## adlayer of iPr-dad on Al/Ni-terminated NiAl(110), 1.64 nm² cell, iPr-dad: 1,4-diisopropyl-1,4-diazabutadiene
rev-vdW-DF2 results
remark: at best metastable in rev-vdW-DF2; a forced packing, past saturation
work function Φ at 3.0 nm⁻²: 3.40 eV
mean atoms-in-molecules (Bader) net charge per adsorbate at 3.0 per square nanometre: -1.30 e

## TiN(111), with a full layer of O in the places of the next N, and H on one O in three, carrying the product of Mo(CO)6 → Mo(CO)5* + CO, reaction Mo(CO)5* + H2 → MoH(CO)5* + H* (with that H on an atom that held the fragment), 0.93 nm² cell, gas at 10 Pa
transition-state theory on optB88-vdW//r²SCAN+rVV10 results
remark: not checked against measurements; the precursor's own reaction is doubtful; the saddle may be that of another motion; with estimated vibrations
log10 of the rate constant from the adsorbed state in s⁻¹ at 250 °C: 6.0

## amorphous In-Ga-Zn oxide (In:Ga:Zn = 2:2:1), O atom (bonded to 3 In and 1 Ga at 1.88 to 2.40 Å), defect-free, quenched sample 3
r2SCAN results
remark: such values missed their lab check; a learned potential made the glass
C_Q(¹⁷O): 2.67 MHz
EFG asymmetry parameter η: 0.40

## Ge (germanium) [No. 227], Ge-site Zn impurity at the 30-degree Shockley partial dislocation, Burgers vector 1/6⟨112⟩, line along ⟨110⟩, glide plane (111), core structure: glide set, with its core atoms paired along the line, one defect per 16.1 Å of line
r2SCAN results
remark: not checked against measurements
charge transition level ε(0/-1) at the dislocation core, relative to the bulk VBM: 0.16 eV
charge transition level ε(-1/-2) at the dislocation core, relative to the bulk VBM: 0.17 eV

## Cr-doped polar orthorhombic HfO2 (Pca2₁) with Cr on 18.8% of cation sites and charge-compensating vacancies on 4.69% of O sites, stress-free, one quasi-random Hf26Cr6O61 cell, single domain, axis 1 the long one and 3 along the polarization as counted from fluorite
PBEsol results
remark: not checked against measurements
e33: -1.52 C/m2
e31: -0.73 C/m2
e32: -0.92 C/m2
e15: -0.24 C/m2
e24: 0.46 C/m2

## alpha-quartz silicon(IV) oxide [No. 154], fluorine–vacancy defect pair (FO–VSi), charge +1, atom: F with 1 Si at 1.58 Å, part of the defect
HSE06 ΔSCF on r²SCAN geometries results
remark: such values missed their lab check, which had only other elements; an unsure alignment
F 1s core-level shift with respect to F_O in the +1 charge state: -3.59 eV

## gas-phase reaction [InI]2 → 2 InI
PBE0-D3(BJ) results
enthalpy change of dissociation at 298 K: 85.4 kJ mol⁻¹
ΔS(298 K, 1 bar) for the reaction: 131 J/(mol K)

## Al/Ru-terminated (110) face of RuAl with one carbon atom substituted at a top-layer aluminum site, C relaxes off the site
r²SCAN+rVV10 on rescaled rev-vdW-DF2 geometries results
remark: the same calculation in rev-vdW-DF2 missed its lab check on pure metals; the slab may have a lower magnetic state
substitution energy of C for Al (C referenced to gas-phase CH4 minus 2 H2, Al to solid Al): 3.95 eV
segregation energy relative to the equivalent site 4.2 Å below the surface (negative if this site is favored): -1.24 eV

## AuAl2 (gold dialuminide) [No. 225], fluorite-type structure, in tension along [100], other stresses relaxed
r2SCAN results
remark: past the first instability in r2SCAN
d_min(Al–Al) at peak stress (neighbor pairs of the unstrained lattice): 2.73 Å
longest Al–Al bond length at peak stress (bonds as defined in the unstrained crystal): 4.05 Å
shortest Au–Al bond length at peak stress among bonds present in the unstrained crystal: 2.8 Å
longest Au-Al distance at maximum stress among pairs that are neighbours in the undeformed lattice: 2.80 Å

## Mo(C6H6)2 adsorbed on bare monoclinic WO3(001), coverage 0.92 per nm², intact
r²SCAN+rVV10 results
remark: the gap nearly closes, so it's sensitive to the cell and method
Bader net charge on the adsorbed molecule or its fragments: 0.94 e
VL shift upon adsorption: -3.39 eV
absolute value of the Hirshfeld magnetic moment on the adsorbate: 0.99 μB

## α-aluminium oxide, lithium-for-aluminum substitution (LiAl), charge -2, no free-carrier scattering, 1e20 defects/cm³, 300 K, relaxation-time approximation
HSE06 (partly with r²SCAN force constants) + T-matrix and Boltzmann transport results
remark: the same calculation in r2SCAN missed its lab check on dopants that give free carriers; the defect's scattering is probably a little low
ν at 50% cumulative κL: 4.5 THz
phonon mean free path (MFP) at which cumulative κ reaches 50% of the total: 61 nm

## amorphous Si3N4 with 4.3 NH2 and 4.3 NH per nm², reaction N-[C4H8O]* + Mo(NtBu)2(NMe2)2 → N-Mo(NtBu)2(NMe2)* + [C4H8O]NMe2* (Mo(NtBu)2(NMe2)2 = bis(tert-butylimido)bis(dimethylamido)molybdenum) at a full inhibitor layer of butanal (bound by butanal → C4H8O*; 0.9 per nm²), 1.16 nm² cell
optB88-vdW//r²SCAN+rVV10 results
remark: not checked against measurements; from a constrained structure, not a true saddle; its edge-sharing tetrahedra may be unusually reactive; one patch of a glass that a learned potential made; the slab has a lower form
saddle-point energy relative to the isolated reactants: 3.68 eV